First-principles data

We ran LDA on tetragonal Zr3ZnIn2 (P4/mmm, #123) and found that its density of states within about 0.4 eV of the Fermi energy is 0.728 states/eV per atom.
When monoclinic Bi3SbS2Te4 (Pm, #6) is calculated with r²SCAN+D3(BJ), the cell volume per atom is 31.6 Å³ per atom.
When V_O⁰ (site 1 of 2) in monoclinic SrW2O6 (C2/m, #12) (27 atoms per supercell, pure elements as reference) is calculated with PBEsol, the formation energy is 5.52 eV.
We ran PBEsol+DMFT on trigonal MnNi3Zn2 (P-3m1, #164) and found that its max. long-lived d moment (PM state) is 3.453 μB and its largest unscreened (instantaneous) d-shell local moment is 3.611 μB.
We ran r²SCAN on the (1 1 0) facet of cubic ScPdNiGa (F-43m, #216) (film 8.7 angstroms in thickness) and found that its E_vac − EF is 3.93 eV.
We ran r²SCAN on Ni_Co in Heusler HfCo2Sn (Fm-3m, #225) (1 out of 16) (remark: doubtful) and found that its substitutional energy is -0.09 eV.
We ran r²SCAN+rVV10 on Co_Ru in triclinic Ba2LaRuO6 (P-1, #2) (1 out of 4) (remark: not the ground state; doubtful: it includes the strain energy of another functional's geometry) and found that its substitutional energy is 1.91 eV.
When V_As⁰ (next to 2 Al and 2 In) in orthorhombic InAl3P2As2 (Amm2, #38) (32 atoms per supercell, pure elements as reference) is calculated with LDA (remark: doubtful: it includes the strain energy of another functional's geometry), the formation energy is 2.75 eV.